Hf4NbC5 (space group I4/m); PBEsol+DMFT; largest paramagnetic-state d-shell local moment at long times: 0.000 μ_B; instantaneous d-shell moment (maximum over sites): 1.636 μ_B; quasiparticle mass enhancement: 1.014
tetragonal HfFePdAl (space group I-4m2, tetragonal); PBEsol+DMFT; largest paramagnetic-state d-shell local moment at long times: 0.784 μ_B; instantaneous d-shell moment (maximum over sites): 1.810 μ_B
tetragonal Ti2FeIr (space group P4/mmm, tetragonal), neutral missing titanium atom (v_Ti), supercell size: 32 atoms; PBEsol+DMFT; largest paramagnetic-state d-shell local moment at long times: 0.541 μ_B; instantaneous d-shell moment (maximum over sites): 1.750 μ_B
rhombohedral Ba2LaRuO6 (space group R-3, rhombohedral); PBEsol+DMFT (remark: not the ground state); largest paramagnetic-state d-shell local moment at long times: 2.389 μ_B; instantaneous d-shell moment (maximum over sites): 2.700 μ_B
trigonal Ba3Fe2PbO9 (space group P-3m1, trigonal), neutral antisite lead on the iron sublattice (Pb_Fe), supercell size: 30 atoms; PBEsol+DMFT; largest paramagnetic-state d-shell local moment at long times: 3.977 μ_B; instantaneous d-shell moment (maximum over sites): 4.107 μ_B
L12 PtNi3 (space group Pm-3m), (311) surface, 4.3 Å film; PBEsol+DMFT; largest paramagnetic-state d-shell local moment at long times: 0.700 μ_B; instantaneous d-shell moment (maximum over sites): 1.070 μ_B; quasiparticle mass enhancement: 3.078
tetragonal YCo9Si2 (space group I4_1/amd, tetragonal), nickel substitutional on cobalt (Ni_Co) (12-fold site), 1 out of 18; PBEsol+DMFT; largest paramagnetic-state d-shell local moment at long times: 0.445 μ_B; instantaneous d-shell moment (maximum over sites): 1.476 μ_B
YMn2Ge2 (space group I4/mmm), (100) surface, 7.8 Å film; PBEsol+DMFT; largest paramagnetic-state d-shell local moment at long times: 3.049 μ_B; instantaneous d-shell moment (maximum over sites): 3.299 μ_B
V2Fe3S4 (space group Cm); PBEsol+DMFT; largest paramagnetic-state d-shell local moment at long times: 1.383 μ_B; instantaneous d-shell moment (maximum over sites): 2.146 μ_B; quasiparticle mass enhancement: 2.125
orthorhombic CoNi2 (space group Immm, orthorhombic), neutral antisite nickel on the cobalt sublattice (Ni_Co), supercell size: 27 atoms; PBEsol+DMFT; largest paramagnetic-state d-shell local moment at long times: 1.241 μ_B; instantaneous d-shell moment (maximum over sites): 1.740 μ_B
Y7Ni2Se2 (space group Imm2); PBEsol+DMFT; largest paramagnetic-state d-shell local moment at long times: 0.015 μ_B; instantaneous d-shell moment (maximum over sites): 1.035 μ_B; quasiparticle mass enhancement: 1.032
rhombohedral NaTi2TaO6 (space group R-3, rhombohedral); PBEsol+DMFT; largest paramagnetic-state d-shell local moment at long times: 0.141 μ_B; instantaneous d-shell moment (maximum over sites): 1.280 μ_B